Simulation summary

SnGeO4 (Cmmm, No. 65) was studied in rSCAN, where its E_f equals -1.87 eV per atom.

Sc2AuZnSi2 (P-6m2) was studied in SevenNet-0 (machine-learned potential), where its E_f equals -0.66 eV per atom.

Ta3W2Co (P4/mmm, No. 123) was studied in HSE06, where its E_f equals 0.02 eV per atom.

Sr2SI2 (R-3m, No. 166) was studied in r2SCAN+rVV10, where its E_f equals -2.29 eV per atom.

SrAgCuSi2 (I-4m2) was studied in PBEsol, where its E_f equals -0.35 eV per atom.

AgGaSnS4 (I-4) was studied in mBEEF, where its E_f equals -0.51 eV per atom.

Within r2SCAN, TiAs2 (P6422) is found to have an E_f of -0.50 eV per atom.

CoBiS (Pmn2_1, No. 31) was studied in r2SCAN+rVV10, where its E_f equals -0.26 eV per atom.

ZrHf2SSe5 (P3m1, No. 156) was studied in HSE06 (remark: doubtful: it includes the strain energy of another functional's geometry), where its E_f equals -1.57 eV per atom.

Ni3Al2Sn (P-3m1, No. 164) was studied in optB88-vdW (remark: doubtful: it includes the strain energy of another functional's geometry), where its E_f equals -0.34 eV per atom.

Within HSE06, In3GaSe6 (R3, No. 146) is found to have an E_f of -0.55 eV per atom.

PdPtZn10 (C2/m) was studied in PET-OMat-S (machine-learned potential), where its E_f equals -0.23 eV per atom.

Within BEEF-vdW, HfTe2Se (P2_1/m, No. 11) is found to have an E_f of -0.71 eV per atom.

HfNiSi (I4/mmm, No. 139) was studied in LDA (remark: doubtful: it includes the strain energy of another functional's geometry), where its E_f equals -0.86 eV per atom.

Tl2PdCl3Br (Amm2) was studied in MACE-MPA-0 (machine-learned potential), where its E_f equals -0.91 eV per atom.

Within SevenNet-l3i5 (machine-learned potential), ScPtZn (Cmcm, No. 63) is found to have an E_f of -0.95 eV per atom.

Within PET-MAD-S 1.6 (machine-learned potential), GaAlAsSb (P3m1, No. 156) is found to have an E_f of -0.36 eV per atom.

SrZnCl4 (I4_1/a, No. 88) was studied in optB88-vdW, where its E_f equals -2.10 eV per atom.

Ba2PbSrO4 (P4/mmm, No. 123) was studied in LDA, where its E_f equals -2.70 eV per atom.

Hf2V2CN3 (Cmmm, No. 65) was studied in LDA, where its E_f equals -1.51 eV per atom.

Within optB86b-vdW, NbPdGe (P6_3mc, No. 186) is found to have an E_f of -0.38 eV per atom.

Within HSE06, ZrNb2Mo (P4/mmm, No. 123) is found to have an E_f of 0.00 eV per atom.

VPd (P4/nmm) was studied in PET-OMat-S (machine-learned potential), where its E_f equals -0.19 eV per atom.

Within r2SCAN, AgCu2InS4 (I-42m, No. 121) is found to have an E_f of -0.40 eV per atom.

Al4SnO8 (C2/m) was studied in PBEsol, where its E_f equals -2.74 eV per atom.

Within SCAN+rVV10, HfTaAlC (P-6m2, No. 187) (remark: doubtful: it includes the strain energy of another functional's geometry) is found to have an E_f of -0.68 eV per atom.

Within r2SCAN+SOC, Na2ThAs2 (P-3m1, No. 164) is found to have an E_f of -1.06 eV per atom.

BaTiAs2O8 (P-3m1, No. 164) was studied in PBEsol, where its E_f equals -2.11 eV per atom.

Within r2SCAN+rVV10, Sc4Al3 (P6/mmm) is found to have an E_f of -0.37 eV per atom.

LaPtTe (P-6m2, No. 187) was studied in r2SCAN, where its E_f equals -1.29 eV per atom.

Within HSE06, AgCuGa2Te2S2 (C2, No. 5) is found to have an E_f of -0.50 eV per atom.

Within HSE06, Zn6InSn (P-6m2, No. 187) (remark: doubtful: it includes the strain energy of another functional's geometry) is found to have an E_f of 0.14 eV per atom.